SrNd2B15H2 in I4/mmm / r2SCAN, from the optical spectrum / plasma frequency ω$_{p}$ of the free electrons 3.78 eV
AlGaAg in P3m1 / r2SCAN / shear modulus of elasticity 40 GPa / Young's modulus (Y) 104 GPa